monoclinic ZrO2 [P21/c], Ca on Zr's site next to a vacancy of O, charge -2, on the O site with 3 Zr at 2.05 to 2.16 Å
functional: r²SCAN
remark: such values missed their lab check
O 1s binding energy shift relative to defect-free bulk in the initial-state approximation (single atom 2.3 Å from the defect centre): -0.63 eV
oxygen 1s initial-state core-level shift (CLS) in binding energy with respect to the pristine crystal, for the one atom with the lower value among 2 inequivalent types 2.4 Å from the center of the defect: -0.79 eV
initial-state O 1s core-level binding energy shift relative to the pristine crystal for an atom 2.4 Å from the defect center (higher value of 2 inequivalent site types at that distance): -0.70 eV
O 1s binding energy shift relative to defect-free bulk in the initial-state approximation (single atom 2.7 Å from the defect centre): -0.76 eV
O 1s binding energy shift relative to defect-free bulk in the initial-state approximation (single atom 2.9 Å from the defect centre): -0.70 eV
O 1s binding energy shift relative to defect-free bulk in the initial-state approximation (single atom 3.1 Å from the defect centre): -0.21 eV

monoclinic hafnium dioxide [P2$_{1}$/c], S-Sc pair (S$_\text{O}$–Sc$_\text{Hf}$), charge state +1, at the O site coordinated by 3 Hf at 2.04–2.14 Å
functional: r²SCAN
remark: such values missed their lab check
O 1s binding energy shift relative to defect-free bulk in the initial-state approximation (single atom 4.8 Å from the defect centre): 0.42 eV
O 1s binding energy shift relative to defect-free bulk in the initial-state approximation (single atom 4.9 Å from the defect centre): 0.40 eV

beta-gallia [C2/m], Ca-Li pair (Ca$_\text{Ga}$–Li$_\text{i}$), charge state 0, at the Ga site coordinated by 6 O at 1.94–2.07 Å
functional: r²SCAN
remark: such values missed their lab check
O 1s binding energy shift relative to defect-free bulk in the initial-state approximation (single atom 3.3 Å from the defect centre): -0.91 eV
O 1s binding energy shift relative to defect-free bulk in the initial-state approximation (single atom 3.5 Å from the defect centre): -0.83 eV
O 1s binding energy shift relative to defect-free bulk in the initial-state approximation (single atom 4.2 Å from the defect centre): -0.52 eV
O 1s binding energy shift relative to defect-free bulk in the initial-state approximation (single atom 4.4 Å from the defect centre): 0.14 eV

rhombohedral lanthanum aluminum oxide [R$\bar{3}$c], Sn replacing Al (Sn$_\text{Al}$), q = -1
functional: r²SCAN
remark: such values missed their lab check
O 1s ΔBE (initial state, defective minus perfect crystal, 2-atom average at 2.1 Å from the defect center): -0.03 eV
initial-state O 1s core-level binding energy shift relative to the pristine crystal, averaged over 2 atoms at 2.2 Å from the defect center (lower value of 2 inequivalent site types at that distance): -0.70 eV
average initial-state O 1s core-level shift (CLS, binding-energy scale) from pristine bulk for 2 atoms in the shell 2.2 Å from the defect center, higher in value of the shell's 2 environments: -0.28 eV
O 1s ΔBE (initial state, defective minus perfect crystal, 2-atom average at 4.5 Å from the defect center): -0.45 eV